crystal & symmetry & method & result & measured \\
\hline
SrY2S4 & I-42d, No. 122 & HSE & calculated minimum vertical gap between the valence and conduction bands 3.14 eV; calculated energy gap including spin-orbit interaction 3.10 eV & SrY2S4 (orthorhombic, Pnma): band gap = 3.1 eV \\
LaSc2Ga6 & P6/mmm, No. 191 & r²SCAN & interband contribution to ε_2 at 3 eV 17; interband contribution to ε_2 at 5 eV 11 & - \\